Simulation summary

MgMnW2O8 (P2), spins up-up-down by PBEsol+U → net magnetization 0.14 μB per atom
cubic LaCuO3 by SevenNet-0 (machine-learned potential) → G_Hill 74.05 GPa, Hill Young's modulus E_H 195.0 GPa, C11 290.7 GPa, C12 120.8 GPa, C44 67.56 GPa, Poisson's ratio from the Hill-averaged bulk and shear moduli 0.317
CdGeAs2 (P-4m2, No. 115) by GGA-PBEsol → E_form 0.01 eV/atom; vs experimental value: CdGeAs2 (I-42d): formation enthalpy = -0.168 eV/atom
SrCa7Ni4 (P1) by MACE-MPA-0 (machine-learned potential) → cell volume per atom 29.9 Å^3/atom
GdCoPbSi2 (Aem2) by PBEsol+U → electronic DOS in a window of about ±0.2 eV centered on the Fermi energy 0.409 states/eV per atom, spin polarisation near the Fermi level 1.60 %, largest atomic spin magnetic moment 6.906 μB
C24H16 (P2_1, No. 4), at 8 GPa by rVV10 (remark: without LO-TO splitting) → highest-frequency Γ mode without LO–TO splitting 3223 1/cm
Pt5CoAl4 (P4/mmm, No. 123) by r²SCAN → electronic DOS in a window of about ±0.2 eV centered on the Fermi energy 0.473 states/eV per atom, spin polarisation near the Fermi level -18.54 %, largest atomic spin magnetic moment 2.175 μB
MoPd12 (Im-3, No. 204) by PET-OMat-S (machine-learned potential) → lowest Γ-point phonon frequency excluding acoustic modes (imaginary reported as negative) 80.04 1/cm
Sr3Ca3HfO8 (C2/m, No. 12), +1% uniaxial strain along [001] by GGA-PBEsol → calculated band-gap energy 3.77 eV
CsRb2MnO4 (I-42m, No. 121), at 1 GPa by HSE → largest atomic spin magnetic moment 1.652 μB
C12H14N4O6Zn (P-1), at 1 GPa by PET-OMAD-S+D3(BJ) (machine-learned potential) → lowest Γ-point phonon frequency excluding acoustic modes (imaginary reported as negative) 34.55 1/cm
NiV2Si2 (P4/mbm, No. 127) by r²SCAN → E_form -0.45 eV/atom
chalcopyrite AgInSe2 (I-42d), +1.6% uniaxial strain along [001] by rSCAN → E(ε) − E(0) 0.543 meV atom⁻¹, stress along the uniaxial loading direction (positive for tension) 0.367 GPa
inverse perovskite Ti3InN by WC → E_form -0.98 eV/atom
Ti3V2Hf3 (Immm), at 4 GPa by WC → electronic DOS in a window of about ±0.2 eV centered on the Fermi energy 1.798 states/eV per atom
Hf4CrCN4 (I4mm, No. 107) by PBEsol+DMFT → calculated band-gap energy 0.00 eV